DFT results

ScMg3Zr2 (C2/m) was studied in r²SCAN, where its spectral width of the hyperbolic regime equals 0.00 eV and its average interband ε₂ between 800 and 2500 nm equals 47.
Within r²SCAN, orthorhombic Sr₃Ag₂Sn (Cmmm) is found to have a position of the reflectivity dip of 460 nm and a reflectivity at the dip of 43 %.
Within r2SCAN+U, rhombohedral KLiMn₂F₆ (R3) is found to have a hole effective mass in the ab plane of 42 m_0.
Cu8Zn7Mo12O48 (P1) was studied in r2SCAN+U, where its formation energy equals -1.7 eV atom⁻¹.
rhombohedral Ca₃Au₈In (R3m) was studied in r²SCAN, where its intraband plasma frequency equals 3.52 eV, its root-mean-square Fermi velocity equals 4.86 ×10⁵ m/s, its interconnect figure of merit ρλ equals 21.0 ×10⁻¹⁶ Ω m², its minimum plasma energy ħω_p equals 3.35 eV, its max. plasma freq. equals 3.85 eV and its product of bulk resistivity and mean free path (ρ0λ) along the optimal axis equals 17.8 ×10⁻¹⁶ Ω m².
monoclinic Sc₄SnTe₄ (C2/m) was studied in HSE, where its calculated band gap Eg equals 0.0 eV.
Nb6RhAl (Pm-3) was studied in r²SCAN, where its unscreened free-carrier plasma energy ħω_p equals 3.12 eV, its position of the lowest plasmon resonance equals 20.18 eV, its plasmonic figure of merit −ε′/ε″ at 633 nm equals 0.35, its αs (opaque sample) equals 32 %, its visible light transmission (VLT) through a 10 nm film equals 14 % and its average interband ε₂ between 800 and 2500 nm equals 72.
orthorhombic V₁₃W₃ (Amm2) was studied in r²SCAN, where its mean net atomic charge of V from Bader analysis equals 0.25 e and its mean net atomic charge of W from Bader analysis equals -1.08 e.